First-principles data

Within DFT (r2SCAN), a Ga atom (bonded to 4 O; 2.82 Å from the defect) at an O vacancy holding two H (charge 0; as two H on metals; the missing O was bonded to 2 In, 1 Ga and 1 Zn; nearest metals Ga at 1.7 Å, Zn at 2.0 Å, In at 2.2 Å, In at 2.6 Å and Zn at 3.3 Å) in a-InGaZnO₄ cooled at a rate of 3 × 10¹² K/s (remark: not checked against measurements; a learned potential made the glass; with the core hole its sign may differ) is found to have an initial-state ΔBE(Ga 1s) vs. the Ga mean in the defect-free film of 0.01 eV and a ΔE_B(Ga 1s, initial state) with respect to the same site in the defect-free cell of 0.01 eV.